ScU<sub>3</sub>Cu<sub>8</sub>Si<sub>8</sub> in I4mm | GGA-PBEsol | atomic volume: 15 Å³/atom